Crystal; Symmetry; System; Theory; E_vac − E_VBM [eV]
CdSnAsSb; Cc; (010) surface, 9.0 Å film; HSEsol; 5.18
Sn2S3; -; neutral S vacancy (V_S) (4-fold site) in a sheet, supercell size: 30 atoms; HSE06; 5.56
Re2SeTe3; P-1; sheet, 2 layers; r2SCAN+D3(BJ); 4.88
(11-20)-oriented trigonal Rb2MgFeH6 surface; P-3m1; d_slab = 9.0 Å; HSE06; 3.88
(100)-oriented monoclinic Pb4AsI5 surface; C2/m; d_slab = 9.6 Å; LAK; 5.10
In2AlP3; Cmc21; (110) surface, 11.9 Å film; PBEsol; 5.42
orthorhombic InGaS2Se; Cmc2_1; 2D form, thickness of 3 layers; rVV10; 6.37
(11-20)-oriented rhombohedral Ge2SeTe surface; R3m; d_slab = 8.2 Å; vdW-DF3-opt2; 5.10